At the PBEsol level, the band of the symmetric C-H stretch of CH3 bonded to Si (3 modes per cell) at the reacting site after the step SiMe3(NMe2) → SiMe3* + NMe2* on siloxane-terminated α-quartz SiO2(0001) (1.4 nm² cell) (remark: the product may have lower forms) shows an average interatomic distance in the bonds that stretch of 1.103 Å.